Q: What does PET-OMat-S (machine-learned potential) give for BaFeCoAs2 [I-4m2] (+2% biaxial strain in the (001) plane)?
A: The cell volume per atom is 20.4 A^3/atom.

Q: What does GLLB-SC give for chalcopyrite copper gallium diselenide (at 4 gigapascals)?
A: The calculated band-gap energy is 1.32 eV.
When CuGaSe2 (I-42d) is measured, the band gap is 1.66 eV (bulk sample grown by CVD).

Task: estimate the SCAN result for TaWS2Se2 [P3m1].
Answer: mean density of states in a window of roughly ±0.2 eV centred on EF 0.411 states/eV per atom

Task: estimate the rigid-ion Morse (force field) result for ordered Ba0.5Ca0.5TiO3 [Imm2] (uniaxially strained by -2% along [100]) (remark: doubtful).
Answer: energy difference ΔE with respect to the unstrained lattice 3.987 meV per atom and axial stress under uniaxial loading (tensile positive) -5.324 GPa

Task: estimate the r²SCAN result for Au2Zn [Fd-3m] (in the Au2Pb lattice).
Answer: mean density of states in a window of roughly ±0.2 eV centred on EF 0.292 states/eV per atom

Q: What does PBE give for Pt3Ga2Sn2 [Cm]?
A: The enthalpy of formation is -0.49 eV per atom.

Q: What does mBJ give for InScAl2O6 [Imm2] (remark: doubtful)?
A: The mh* (harmonic average over directions) is 1.868 mₑ.

Task: estimate the PBE result for Zr8Al2C3N3 [P-3m1].
Answer: mean density of states in a window of roughly ±0.4 eV centred on EF 0.382 states/eV per atom

Q: What does PBEsol give for TiTaC2 [R-3m] (uniaxially strained by +2% along [0001])?
A: The unit-cell parameter a is 3.083 Å, the c-axis lattice parameter is 15.42 Å, the D_calc is 9.923 g/cc, the average nearest-neighbor distance is 2.189 Å, the minimum distance from Ta to its nearest neighbors is 2.208 Å and the largest Ta–ligand distance in the first coordination shell is 2.208 Å.

Q: What does PBE give for CuSe (copper(II) selenide) [P6_3mc]?
A: The min. optical phonon freq. at Γ (imag. as negative) is 56.12 1/cm.

Task: estimate the PBEsol result for Ge2SiCN4O2 [P1].
Answer: CBM effective mass 0.59 mₑ

Task: estimate the PBE result for CaMgCo2Al8 [Cmmm] (+2% biaxial strain in the (001) plane).
Answer: largest Co–ligand distance in the first coordination shell 2.537 Å and relative change in the (001) interplanar spacing -2.125 %